Computed values

BaCu2O2 (I41/amd) (-1.5% biaxial strain in the (100) plane) was studied in PBE, where its hole mass (harmonic mean over directions) equals 0.904 m_e and its energy relative to the unstrained cell equals 3.905 meV/atom.